First-principles data

1. monoclinic Mg₅ZnS₆ [C2/m, monoclinic], neutral antisite Mg on the S sublattice (next to 6 Mg), calculated in a cell of 24 atoms: DFT (r2SCAN) mean outward displacement of first-shell atoms from the defect site 0.204 Å, largest displacement of a host atom 0.240 Å
2. YNbO4 [P2/c]: DFT-LDA (remark: doubtful: it includes the strain energy of another functional's geometry) formation energy from the elements -3.64 eV atom⁻¹